{"formula": "VPtS3Te", "sg": "P3m1", "case": "on the lattice of SnPtS3Te", "xc": "HISS", "calculated bandgap [eV]": 0.00}
{"formula": "Mg2Mn3O8", "sg": "P6_3mc", "xc": "DFT-r2SCAN", "remark": "doubtful: the cells may differ in a second way, such as a distortion that only some of them made, so their differences needn't come from the stated change", "lowest zone-center optical phonon frequency (negative if imaginary) [1/cm]": 94.91}
{"formula": "AlNbO4", "sg": "P2/c", "case": "under biaxial strain of -1% in the (100) plane", "xc": "DFT-r2SCAN", "lowest zone-center optical phonon frequency (negative if imaginary) [1/cm]": 158.2, "⟨ε_∞⟩": 4.647, "direction-averaged n(0)": 2.156}
{"formula": "TaRhCo4", "sg": "F-43m", "xc": "DFT-PBEsol", "net spin moment [μB/atom]": 0.91}
{"formula": "MgGeS3", "sg": "R-3", "xc": "DFT-PBEsol", "bulk modulus B_0 [GPa]": 77}
{"formula": "InB4PAs4", "sg": "I-4", "xc": "DFT-PBEsol", "bulk modulus B_0 [GPa]": 118}
{"formula": "Ag3ZrF7", "sg": "Cm", "xc": "LC-ωPBE", "calculated lowest direct bandgap [eV]": 9.754}
{"formula": "NaBeSb", "sg": "P6_3/mmc", "xc": "DFT-HSE06", "calculated bandgap [eV]": 1.48}
{"formula": "CrCoPt2", "sg": "P4/mmm", "xc": "DFT (LDA)", "remark": "doubtful", "net spin moment [μB/atom]": 0.28}
{"formula": "Zr2CoNi", "sg": "P2_1/m", "xc": "DFT-r2SCAN", "formation enthalpy [eV/atom]": -0.34}
{"formula": "CuGeAsS", "sg": "R3m", "case": "lattice fixed to that of CuGeAsSe", "xc": "DFT-r2SCAN", "electronic density of states near the Fermi level (within about 0.2 eV) [states/eV per atom]": 0.073}
{"formula": "Pb2CdTeO6", "sg": "Fm-3m", "xc": "MACE-MPA-0 (machine-learned potential)", "remark": "without LO-TO splitting", "highest-frequency Γ mode without LO–TO splitting [1/cm]": 719}